rev-vdW-DF2 gives Al3Pd2Hf3 (P-62m, no. 189) a calculated energy gap of 0.00 eV.